First-principles data

formula  symmetry  method  remark  formation energy [eV per atom]
YNi2Pt3  Cmmm  r2SCAN meta-GGA  doubtful: it includes the strain energy of another functional's geometry  -0.7